Simulation summary

Formula & Space group & System & Method & Remark & Maximum local spin moment [μB] \\
\hline
KH2N & P21212, orthorhombic & neutral N(i), calculated in a cell of 32 atoms & r2SCAN & doubtful: the result may have an error that comes from the set-up or the analysis & 0.171 \\